compound	space group	functional	E_hull [meV per atom]	cohesive energy of the solid [eV per atom]	D_calc [g/cm³]	energy of formation including the spin-orbit interaction [eV per atom]
NaTlTiCl6	P312, #149	r2SCAN+rVV10	56	3.60	3.21	-1.770